Calculations on the point defect W_Nb in TiNbGe (I4/mmm) (1 in 10) with r2SCAN meta-GGA yield a substitutional energy of 0.52 eV.